DFT results

According to r²SCAN, VFe9Al2 [P4/mmm] has a magnetic moment per atom of 1.61 μB/atom.